Simulation summary

LiSc3Cl8 (R-3m) by r2SCAN+rVV10 => incompressibility 23 GPa
HfRuPtAl (I-4m2) by r²SCAN => incompressibility 212 GPa
Y2NiGe3 (P6/mmm) by r²SCAN => incompressibility 98 GPa
Cr2MnC2 (Cmcm) by r²SCAN => incompressibility 221 GPa